Q: What does transition-state theory on RPBE with r²SCAN+rVV10's prefactor give for isolated Ta(ads) on biaxially strained Cu(100) (ε = −3%, compressive) (remark: not checked against measurements; functionals disagree on its spin)?
A: The rate constant k_hop(25 °C) per path, easiest direction is 5.8 s⁻¹, the rate constant k_hop(100 °C) per path, easiest direction is 1300 s⁻¹, the rate constant k_hop(250 °C) per path, easiest direction is 600000 s⁻¹ and the rate constant k_hop(400 °C) per path, easiest direction is 1.8e+07 s⁻¹.